Computed values

formula; symmetry; case; method; remark; cell volume per atom [Å3/atom]
Na2AlNiO4; P2/m, monoclinic; pressurized to 6 GPa; DFT (PBEsol); not the ground state; 9.2
CuMoFe2Pt4; P4/mmm; -0.75% biaxial strain in the (001) plane; hybrid DFT (HSE06); -; 14.1